When As2O3 (P21/c) is measured, the refractive index is 1.92 (claudetite, at 589 nm, anisotropic crystal) and the size of the birefringence is 0.14 (claudetite, greatest minus least index). r2SCAN and r2SCAN+rVV10 predicts that claudetite (As2O3) [P21/c] has an electronic permittivity of 3.82, an ionic permittivity of 3.48, a refractive index of 1.95, a birefringence of 0.122, a reflectance below the gap of 0.104 and an electronic polarisability of 8.85 Å³ per formula unit.